Simulation summary

Sn3S2Se4 in P-3m1, +4.5% (0001) biaxial strain / r²SCAN+D3(BJ) / calculated bandgap energy: 0.58 eV
Li4Ba2Ca2Sb3As in Cm / hybrid DFT (HSE06) / volume: 26.8 Å³ per atom
tetragonal palladium(II) oxide in P42/mmc / DFT (r2SCAN) / length of lattice vector a: 3.056 Å / lattice constant c: 5.371 Å / density: 8.105 g cm⁻³ / ⟨d_NN⟩: 2.034 Å; vs experiment: a = 3.043, c = 5.337 Å (tetragonal, 1968 measurement), density 8.3 g/cm³
AgScSe2 in R-3m / DFT (r2SCAN) / volume: 22.0 Å³ per atom
GaAl3As2Sb2 in P3m1, +1.12% shear strain between [0001] and [11-20] / DFT (LDA) / calculated bandgap energy: 0.00 eV
Al4PtNi in Cmmm / EAM (force field) (remark: doubtful: it relaxed to a cell whose proportions differ from the given one's by over 8%) / volume: 14.8 Å³ per atom
Na2Li2Cl3Br in P4/mmm / r²SCAN+D3(BJ) / volume: 20.1 Å³ per atom
MoGeO2 in R-3m, -3% uniaxial strain along [11-20] / DFT-PBEsol (remark: doubtful) / strain energy per atom: 7.691 meV per atom